DFT results

- HfO2: polar orthorhombic HfO2 with 1 Al, 1 La and 1 O added, and 2 Hf removed, in charge state −2, structure 67f0de: our DFT code (PBEsol) E − E_start -0.24 eV
- tetragonal Er4Ni2CdSn (#140), interstitial H atom (H_{i}): r²SCAN (remark: 4f moments left out) binding energy (BE) of one additional H atom 0.84 eV, volume occupied by a single inserted H atom 0.5 Å^3, H-induced change in net cell magnetic moment (one atom added) 0.42 μB
- SiMe(iPr)2(NMe2), 150 °C: PySCF (B3LYP, small basis) transition-state energy on oxide 0.74 eV, ΔE_rxn on oxide -0.80 eV, log10 of the oxide selectivity 12.6
- rhombohedral LaPt6B2 (#166): r²SCAN V/N 15.8 Å3/atom
- rhombohedral Pb2LuNbO6 (#146): HSE06 calculated minimum vertical gap between the valence and conduction bands 4.04 eV
- trigonal lithium hafnium chloride (#162), S atom occupying a Cl lattice site (S_{Cl}): r2SCAN+rVV10, against HSE06's band edges defect donor level below the conduction band edge 3.24 eV, height of the impurity acceptor level above the valence-band edge 2.33 eV, depth of the defect's deepest level from the nearer band edge 2.33 eV
- LiAg2I3 (Imm2): HSE06 calculated E_gap 3.22 eV
- tetragonal Hf3Rh4Cd2 (#139): r2SCAN+rVV10 formation enthalpy -0.74 eV atom⁻¹
- Sr3Ge2O7 (I4/mmm), (001) surface: r²SCAN ionization energy 3.78 eV
- trigonal magnesium niobate (#162): r²SCAN magnetic moment per atom 0.00 Bohr magnetons per atom
- Si: silicon with 3 O and 1 H added, in charge state +1, structure 6707b1: our DFT code (PBEsol) E − E_start -0.05 eV
- rhombohedral CaAc3H11 (#160): r²SCAN magnetic moment per atom 0.00 Bohr magnetons per atom